1. C₄H₁₁NO₂S (#31), +2.25% [100]/[001] shear strain: r2SCAN+D3(BJ) directionally averaged hole effective mass (harmonic mean) 1.480 mₑ, strain energy Es 0.196 meV per atom, shear component of the stress tensor 0.340 GPa
2. ordered Ba₀.₈Ca₀.₂Te (#166), (0001)-plane biaxial strain: +1.5%: HSE volume per atom 42 A^3/atom
3. Mo-Rh-Co-Ir compound Mo₄Rh₈Co₃Ir (#8): GGA-PBEsol volume per atom 13 A^3/atom
4. TiSeTe (P3m1): rev-vdW-DF2 density of states within about 0.2 eV of the Fermi energy 0.431 states/eV per atom, average Fermi velocity 3.487 10⁵ m/s
5. MgSbF₅ (#71): GGA-PBEsol volumetric mass density 3.870 g/cm3, a-axis length 3.824 Å, b lattice parameter 6.613 Å, c-axis length 8.181 Å, avg. NN distance at the Sb site (4 neighbors) 2.196 Å
6. Y₃PSb₂ (#164): GGA-PBEsol calculated energy gap 0.0 eV
7. Na₂TlPSe₄ (#121), fixed Na₂TlPS₄ cell: optPBE-vdW me* 1.61 mₑ
8. baddeleyite-type TaNO, +2.25% [001]/[010] shear strain: HSE average distance from each atom to its closest neighbor 2.021 Å, distance from tantalum to the closest atom in its first coordination shell 2.003 Å, maximum first-shell Ta–neighbour separation r_max 2.189 Å